| Formula | Space group | Case | Method | Remark | Result |
|---|---|---|---|---|---|
| cubic Cr3As | Pm-3n | neutral H interstitial (H_i), 32 atoms/cell | rev-vdW-DF2 | - | electronic density of states near the Fermi level (within about 0.4 eV) 0.914 states/eV per atom |
| trigonal Au3Cu2 | P-3m1 | - | GGA-PBEsol | - | electronic density of states near the Fermi level (within about 0.4 eV) 0.331 states/eV per atom |
| orthorhombic BaSrFeO4 | Cmcm | neutral Sr vacancy (V_Sr), 28 atoms/cell | GGA-PBEsol | - | electronic density of states near the Fermi level (within about 0.4 eV) 0.196 states/eV per atom; spin polarisation near the Fermi level 2.89 %; net μ_spin per cell 13.47 Bohr magnetons; highest spin magnetic moment among all atomic sites 2.544 Bohr magnetons |
| tetragonal Ni3Sb | I4/mmm | - | HSE | - | electronic density of states near the Fermi level (within about 0.4 eV) 0.363 states/eV per atom |
| rhombohedral Sr2Al3Sn | R-3m | Tl at the Al position (Tl_Al), on 1 of 12 sublattice sites | MS1 | - | electronic density of states near the Fermi level (within about 0.4 eV) 0.400 states/eV per atom |
| hexagonal MgRh6SiAs3 | P-6m2 | Cd at the Mg position (Cd_Mg), Cd doping level: 16.7% | r²SCAN-L | - | electronic density of states near the Fermi level (within about 0.4 eV) 0.466 states/eV per atom |
| monoclinic PdAu3Cu3Sn5 | Cm | - | HSE12s | - | electronic density of states near the Fermi level (within about 0.4 eV) 0.312 states/eV per atom |
| ZrTi3NbN5 | R3m | neutral Nb-on-Ti antisite (site 1 of 3), 40-atom cell | GGA-PBEsol | doubtful: the cells may differ in a second way, such as a distortion that only some of them made, so their differences needn't come from the stated change | electronic density of states near the Fermi level (within about 0.4 eV) 0.396 states/eV per atom |
| rhombohedral Ti3Ni4 | R-3 | Zr at the Ni position (Zr_Ni) (8-fold site), Zr doping level: 12.5% | HISS | - | electronic density of states near the Fermi level (within about 0.4 eV) 0.632 states/eV per atom |
| ZrNbSi2As2 | P4mm | neutral Si interstitial, 24-atom cell | DFT-LDA | - | electronic density of states near the Fermi level (within about 0.4 eV) 0.331 states/eV per atom |
| cubic CaYAgCu | F-43m | Pb at the Ag position (Pb_Ag), on 1 of 8 sublattice sites | DFT-LDA | - | electronic density of states near the Fermi level (within about 0.4 eV) 0.677 states/eV per atom |
| tetragonal Hf5CN4 | I4/mmm | neutral Hf vacancy (V_Hf) (next to 4 C and 2 N), 50 atoms/cell | HISS | - | electronic density of states near the Fermi level (within about 0.4 eV) 0.193 states/eV per atom |